Computed values

LAK on r2SCAN geometries predicts that a Zn atom (bonded to 5 O; 2.63 Å from the defect) at interstitial H (charge +1; as a hydroxyl; nearest metals Zn at 2.5 Å, Ga at 2.5 Å, In at 2.6 Å, Zn at 2.6 Å and In at 2.9 Å) in non-crystalline InGaZnO$_4$ (remark: such values missed their lab check; a learned potential made the glass; includes a lasting rearrangement of the glass) has a quadrupole coupling C_Q of ⁶⁷Zn of 31.4 MHz.